Simulation summary

Calculations on a Bi-on-Sb substitution (Bi_Sb) in CuSbAs2 (I-42d) (1 of 8 replaced) with optPBE-vdW yield a DOS near EF (about ±0.4 eV) of 0.257 states/eV per atom.
Calculations on Sc6Ga2O (Fm-3m) with DFT (LDA) yield a DOS near EF (about ±0.4 eV) of 0.992 states/eV per atom.
Calculations on an Ir-on-Ni substitution (Ir_Ni) in L12 Ni3Sn (Pm-3m) (1 of 24 replaced) with optB86b-vdW yield a DOS near EF (about ±0.4 eV) of 0.890 states/eV per atom.
Calculations on the neutral Pt vacancy (V_Pt) (site 2 of 3) in FeCo4Pt5 (Pmmm) (periodic cell with 40 atoms) with DFT-PBEsol yield a DOS near EF (about ±0.4 eV) of 1.141 states/eV per atom, a spin polarization P close to the Fermi level of -53.84 %, a net spin magnetisation per cell of 48.36 Bohr magnetons and a largest on-site spin moment of 2.972 Bohr magnetons.
With DFT (r2SCAN), we obtain for a Cu-on-Rh substitution (Cu_Rh) (site 2 of 3) in Ru11Rh3 (P3m1) (doped with 16.7% copper) (remark: doubtful: the differences between the cells may be largely numerical noise or rounding) a DOS near EF (about ±0.4 eV) of 0.904 states/eV per atom.
With r2SCAN+SOC, we obtain for neutral C in an interstitial position (C_i) in Pd8Si2P (P-1) (periodic cell with 33 atoms) a DOS near EF (about ±0.4 eV) of 0.300 states/eV per atom.
With hybrid DFT (HSE06), we obtain for a Ge-on-Al substitution (Ge_Al) in HfPdAgAl (F-43m) (1 of 8 replaced) a DOS near EF (about ±0.4 eV) of 0.281 states/eV per atom.
Calculations on a neutral Se vacancy in PtSeTe (C2/m) (36-atom cell) with DFT (r2SCAN) yield a DOS near EF (about ±0.4 eV) of 0.346 states/eV per atom.
Calculations on Pd5AuIn3 (P6_3/mcm) with vdW-DF-C09 yield a DOS near EF (about ±0.4 eV) of 0.353 states/eV per atom.
Calculations on NbCo3Ni3Al (Amm2) with HSE12s yield a DOS near EF (about ±0.4 eV) of 0.305 states/eV per atom, a spin polarization P close to the Fermi level of -19.29 % and a largest on-site spin moment of 2.066 Bohr magnetons.
With DFT-PBEsol, we obtain for Cd substituting for Ag in Ag4Zn (C2/m) (1 in 24) a DOS near EF (about ±0.4 eV) of 0.274 states/eV per atom.
With DFT-PBEsol, we obtain for MoCo4Pt (F-43m) a DOS near EF (about ±0.4 eV) of 1.478 states/eV per atom, a spin polarization P close to the Fermi level of -43.89 % and a largest on-site spin moment of 0.752 Bohr magnetons.
Calculations on a Sb-on-Sn substitution (Sb_Sn) (site 2 of 2) in TiPd12Sn3 (P4/mmm) (1 of 6 replaced) with DFT-PBEsol yield a DOS near EF (about ±0.4 eV) of 0.328 states/eV per atom.
Calculations on Ti3IrCo2 (P-3m1) with hybrid DFT (HSE06) yield a DOS near EF (about ±0.4 eV) of 0.379 states/eV per atom, a spin polarization P close to the Fermi level of 59.74 % and a largest on-site spin moment of 1.819 Bohr magnetons.
With DFT (r2SCAN), we obtain for the neutral Si vacancy (V_Si) (site 2 of 3) in BaSi6 (Cmcm) (periodic cell with 28 atoms) a DOS near EF (about ±0.4 eV) of 0.237 states/eV per atom.
With DFT (r2SCAN), we obtain for the neutral As vacancy (V_As) (5-fold site) in La2Pd4As3Te (P-4m2) (periodic cell with 30 atoms) a DOS near EF (about ±0.4 eV) of 0.473 states/eV per atom.
Calculations on Ca3Cu3Zn8 (C2/m) with BEEF-vdW yield a DOS near EF (about ±0.4 eV) of 0.431 states/eV per atom.
Calculations on Co3NiSiGe (Pmn2_1) with SOGGA yield a DOS near EF (about ±0.4 eV) of 0.881 states/eV per atom, a spin polarization P close to the Fermi level of -23.29 % and a largest on-site spin moment of 0.589 Bohr magnetons.
Calculations on dicalcium nitride (R-3m) with DFT (LDA) yield a DOS near EF (about ±0.4 eV) of 0.315 states/eV per atom.
Calculations on CaPd2SiP (I4mm) with hybrid DFT (HSE06) yield a DOS near EF (about ±0.4 eV) of 0.334 states/eV per atom.
Calculations on an Y-on-Zr substitution (Y_Zr) in dizirconium silicide (I4/mcm) (doped with 25% yttrium) with hybrid DFT (HSE06) yield a DOS near EF (about ±0.4 eV) of 0.658 states/eV per atom.
With DFT (LDA), we obtain for Ag2Cu2O3 (Fddd) a DOS near EF (about ±0.4 eV) of 0.440 states/eV per atom and a largest on-site spin moment of 0.000 Bohr magnetons.
With DFT-PBEsol, we obtain for a neutral Se-on-Co antisite (Se_Co) in a sheet of CoPtSe4 (periodic cell with 36 atoms) a DOS near EF (about ±0.4 eV) of 0.645 states/eV per atom.
Calculations on a Re-on-Ta substitution (Re_Ta) in C15 TaCr2 (1 of 8 replaced) with DFT (LDA) yield a DOS near EF (about ±0.4 eV) of 1.165 states/eV per atom.
Calculations on the neutral Fe vacancy (V_Fe) in Fe3Al2Si (P6_3/mmc) (periodic cell with 36 atoms) with DFT (LDA) yield a DOS near EF (about ±0.4 eV) of 0.795 states/eV per atom, a spin polarization P close to the Fermi level of -23.09 %, a net spin magnetisation per cell of 20.43 Bohr magnetons and a largest on-site spin moment of 1.353 Bohr magnetons.
Calculations on the neutral Zr vacancy (V_Zr) in ordered Hf0.5Zr0.5Ni2 (F-43m) (periodic cell with 24 atoms) with hybrid DFT (HSE06) yield a DOS near EF (about ±0.4 eV) of 0.538 states/eV per atom.
Calculations on a C-on-N substitution (C_N) in Hf5BN4 (I4/m) (1 of 12 replaced) with DFT-PBEsol yield a DOS near EF (about ±0.4 eV) of 0.235 states/eV per atom.
With DFT (r2SCAN), we obtain for a neutral Pt-on-Fe antisite (Pt_Fe) in HfFe4Pt (F-43m) (periodic cell with 24 atoms) a DOS near EF (about ±0.4 eV) of 0.650 states/eV per atom, a spin polarization P close to the Fermi level of -48.94 %, a net spin magnetisation per cell of 36.66 Bohr magnetons and a largest on-site spin moment of 2.695 Bohr magnetons.
With DFT (r2SCAN), we obtain for a neutral Ni-on-Pt antisite (site 1 of 3) in Pt3PdNi7 (P1) (33-atom cell) a DOS near EF (about ±0.4 eV) of 1.064 states/eV per atom, a spin polarization P close to the Fermi level of -70.75 %, a net spin magnetisation per cell of 22.02 Bohr magnetons and a largest on-site spin moment of 0.923 Bohr magnetons.
With r2SCAN+SOC, we obtain for an I-on-Te substitution (I_Te) (site 1 of 3) in Ba2AlTe4 (P2_1/m) (1 of 16 replaced) (remark: doubtful) a DOS near EF (about ±0.4 eV) of 0.123 states/eV per atom.
Calculations on a neutral Ga-on-Co antisite (Ga_Co) in RuCoGaSi (F-43m) (periodic cell with 32 atoms) with hybrid DFT (HSE06) yield a DOS near EF (about ±0.4 eV) of 0.317 states/eV per atom.
Calculations on CrPt7 (Fm-3m) with DFT (LDA) yield a DOS near EF (about ±0.4 eV) of 1.307 states/eV per atom, a spin polarization P close to the Fermi level of 24.72 % and a largest on-site spin moment of 3.024 Bohr magnetons.